CuAlW2O8 (C2/c) was studied in DFT (PBEsol), where its a-axis lattice constant equals 9.070 Å, its unit cell dimension b equals 11.22 Å, its c-axis lattice parameter equals 4.900 Å, its mass density equals 7.810 g cm⁻³, its mean nearest-neighbour distance equals 1.874 Å and its conventional-cell β equals 90.32 degrees.